Mn$_{3}$Si$_{5}$ [P$\bar{4}$n2, No. 118] was studied in DFT (r2SCAN), where its net magnetic moment μ equals 0.12 μ_B/atom. Within r2SCAN+rVV10, C10H8ClMnN3O2 [P-1] is found to have a net magnetic moment μ of 0.00 μ_B/atom. Within r2SCAN+rVV10, CsAgPuSe$_{3}$ [Cmcm, No. 63] is found to have a net magnetic moment μ of 0.00 μ_B/atom. NpSi3 [Pm-3m] was studied in DFT (r2SCAN), where its net magnetic moment μ equals 0.00 μ_B/atom. Within r2SCAN+rVV10, TaVSe$_{4}$ [C2/m, No. 12] is found to have a net magnetic moment μ of 0.00 μ_B/atom. Within DFT (r2SCAN), LiPa$_{2}$UO$_{8}$ [F222, No. 22] is found to have a net magnetic moment μ of 0.08 μ_B/atom. Within r2SCAN+U+rVV10, FeI$_{2}$Br [Imm2, No. 44] is found to have a net magnetic moment μ of 0.00 μ_B/atom. Tl$_{3}$LaPu$_{2}$S$_{6}$ [C2/m, No. 12] was studied in r2SCAN+rVV10, where its net magnetic moment μ equals 0.00 μ_B/atom. Within r2SCAN+rVV10, Tl$_{3}$NpTe$_{4}$ [Cmmm, No. 65] is found to have a net magnetic moment μ of 0.00 μ_B/atom. Within DFT (r2SCAN), CoIn$_{2}$Sn [Cmcm, No. 63] is found to have a net magnetic moment μ of 0.14 μ_B/atom. MgMnAsO$_{6}$ [P$\bar{3}$1c, No. 163] was studied in r2SCAN+U, where its net magnetic moment μ equals 0.22 μ_B/atom. Within DFT (r2SCAN), YSc$_{3}$Rh [Pmmn, No. 59] is found to have a net magnetic moment μ of 0.00 μ_B/atom. Within DFT (r2SCAN), Y$_{5}$Zn$_{2}$Sn [I4/mcm, No. 140] is found to have a net magnetic moment μ of 0.00 μ_B/atom. FeRh5Zn4 [P4/mmm] was studied in DFT (r2SCAN), where its net magnetic moment μ equals 0.47 μ_B/atom. CuNiTe$_{3}$ [Cmc2$_{1}$, No. 36] was studied in DFT (r2SCAN), where its net magnetic moment μ equals 0.00 μ_B/atom. Within DFT (r2SCAN), Co$_{2}$Ge [P4/nmm, No. 129] is found to have a net magnetic moment μ of 0.82 μ_B/atom. Na3NpSb2Se6 [C2/m] was studied in r2SCAN+rVV10, where its net magnetic moment μ equals 0.00 μ_B/atom. Within r2SCAN+rVV10, Tc(HF$_{2}$)F$_{4}$ [P$\bar{1}$, No. 2] is found to have a net magnetic moment μ of 0.25 μ_B/atom. Within DFT (r2SCAN), Mg2Co3 [C2/m] is found to have a net magnetic moment μ of 0.97 μ_B/atom. Within r2SCAN+U, Li$_{5}$VO(PO$_{4}$)$_{2}$ [Ibam, No. 72] is found to have a net magnetic moment μ of 0.12 μ_B/atom. Within r2SCAN+U, CsKUF$_{6}$ [P312, No. 149] is found to have a net magnetic moment μ of 0.22 μ_B/atom. Within r2SCAN+U+rVV10, LiCaMnCl$_{5}$ [C2/c, No. 15] is found to have a net magnetic moment μ of 0.00 μ_B/atom. Ag$_{3}$Pd$_{3}$GaO$_{8}$ [C2/m, No. 12] was studied in DFT (r2SCAN), where its net magnetic moment μ equals 0.00 μ_B/atom. FeSn3(PO4)6 [R3] was studied in r2SCAN+U, where its net magnetic moment μ equals 0.24 μ_B/atom.